an O vacancy with added N near the interface of orthorhombic Hf0.5Zr0.5O2(100) on amorphous SiO2, 0.7 Å into the orthorhombic Hf0.5Zr0.5O2 from interface 1 / HSE (remark: one site in one model; a metastable level; includes a wider rearrangement of the stack; this method missed its lab check) / defect charge transition energy (+3/+2) above the valence band edge of orthorhombic Hf$_{0.5}$Zr$_{0.5}$O$_2$: 2.54 eV / defect charge transition energy (+2/+1) above the valence band edge of orthorhombic Hf$_{0.5}$Zr$_{0.5}$O$_2$: 2.37 eV / defect charge transition energy (+1/0) above the valence band edge of orthorhombic Hf$_{0.5}$Zr$_{0.5}$O$_2$: 2.91 eV